holmium oxyfluoride (space group R-3m) by vdW-DF3-opt2 -> mass per unit volume 8.61 g cm⁻³, energy above the lowest-energy combination of other phases -30 meV atom⁻¹ [expt.: HoOF (phase not stated): density = 8.4 g/cm³]